compound; space group; case; functional; result
zinc-blende BePo; F-43m; interstitial H; r²SCAN+rVV10, against HSE06's band edges; "defect's donor level, below the conduction-band bottom 1.80 eV; defect's acceptor level, above the valence-band top 0.41 eV; defect's deepest level, from the nearer band edge 0.41 eV; formation energy of interstitial H⁺ at the valence-band top 1.62 eV"
tetragonal La2Pt2O5; P42/m; O-site N; r²SCAN, against HSE06's band edges; "defect's donor level, below the conduction-band bottom 2.68 eV; defect's acceptor level, above the valence-band top 1.51 eV; defect's deepest level, from the nearer band edge 1.51 eV; peak energy of the acceptor's emission 1.26 eV; defect's classical barrier to capture 0.81 eV"
2H-SiC; P63mc; C vacancy; r²SCAN, against HSE06's band edges; "defect's donor level, below the conduction-band bottom 1.27 eV; defect's acceptor level, above the valence-band top 2.66 eV; defect's deepest level, from the nearer band edge 1.50 eV"
SrSi3O7; P21; interstitial H; r²SCAN, against HSE06's band edges; "defect's donor level, below the conduction-band bottom 2.05 eV; defect's acceptor level, above the valence-band top 4.63 eV; defect's deepest level, from the nearer band edge 2.05 eV; formation energy of interstitial H⁺ at the valence-band top, from H2 gas -2.77 eV"